Simulation summary

Calculations on a Si-on-C antisite defect paired with a substitutional vanadium impurity at the Si site in 4H-silicon carbide (4H polytype, charge 0, spin 1/2, on the quasi-cubic site of C and the quasi-cubic site of Si, about C1 symmetry, nucleus: Si with 4 C at 1.86 to 1.94 Å, 2.67 Å from the atom with the most spin) with DD-PBE0 on HSE06 geometries (remark: the isotropic part lacks core polarization) yield an isotropic hyperfine constant a(²⁹Si) of -22.0 MHz and an anisotropic ²⁹Si hyperfine constant b (A∥ = a + 2b) of -0.87 MHz. With r2SCAN on HSE06 geometries, we obtain for Bi on Si's site next to a vacancy of Si in diamond cubic Si (space group Fd-3m) (charge +1, spin 1, about Cs symmetry, nucleus: Si with 3 Si at 2.34 to 2.37 Å and 1 Bi at 2.77 Å, 4.52 Å from the atom with the most spin) (remark: the ground state is unsure; rough, as it's sensitive to the k-mesh; the isotropic part lacks core polarization) an isotropic hyperfine constant a(²⁹Si) of -5.53 MHz and an anisotropic ²⁹Si hyperfine constant b (A∥ = a + 2b) of -1.82 MHz.